When BaMnCu2 (No. 123) is calculated with SevenNet-l3i5 (machine-learned potential), the V/N is 20 Å3/atom.
When CaHg2Bi2 (No. 164) is calculated with PET-OMAD-S (machine-learned potential), the V/N is 29 Å3/atom.